Computed values

Crystal & Symmetry & System & Functional & Total energy with respect to the C2 configuration with 27% unlike-atom pairs [meV atom⁻¹] \\
\hline
Hg3S2Te & C2, monoclinic & P1 order with 27% unlike pairs & PBE+D3(BJ) & 0.000 \\